compound; space group; case; functional; remark; result
(10-14) NiCl2 surface; -; ligand transfer Cl* + CF3COOH → CF3COO* + HCl, which hands CF3COO to a top Ni atom (originally bonded to 5 Cl), 1.44 nm² cell; ωB97M-V//r²SCAN+rVV10; not checked against measurements; "pre-reaction adsorption energy, negative for a bound state -0.93 eV; net reaction energy including product desorption, relative to the separated reactants 0.50 eV; reaction energy with products still adsorbed, relative to the separated reactants -0.05 eV; desorption energy of the volatile product 0.56 eV; reaction energy from the separated reactants to the separated products, in the surface's lowest form found 0.26 eV"
hexagonal La2O3; P-3m1; N on O's site next to interstitial H, charge 0, on the O site with 6 La at 2.73 Å, atom: O with 4 La at 2.33 to 2.44 Å, 4.8 Å from the defect; HSE06 ΔSCF on r²SCAN geometries; such values missed their lab check; "O 1s XPS chemical shift vs. the equivalent site in the defect-free crystal 0.08 eV; O 1s XPS chemical shift vs. the mean of all oxygen sites in the defect-free crystal 0.21 eV"